[r²SCAN] Ti6BN3 (space group P21/m, monoclinic), (20-1) surface: work function φ = 4.30 eV
[r²SCAN+rVV10] Hf2Sb3Te (space group Pnnm), (010) surface: work function φ = 4.33 eV